First-principles data

amorphous 4:2:3 indium-gallium-zinc oxide, O atom (of a hydroxyl; neighbours Zn at 1.89 Å (which has 4 O), Zn at 1.93 Å (4 O); H at 0.977 Å; 0.98 Å from the defect) at interstitial H (charge +1; as a hydroxyl; nearest metals Zn at 2.4 Å, Zn at 2.5 Å, Zn at 2.6 Å, In at 2.8 Å and In at 3.6 Å) by LAK with a full core hole on r2SCAN geometries (remark: such values missed their lab check; a learned potential made the glass; includes a lasting rearrangement of the glass) -> defect-induced shift of the same atom's O K-edge onset 2.09 eV, O K-edge absorption centroid shift relative to the same atom without the defect 1.03 eV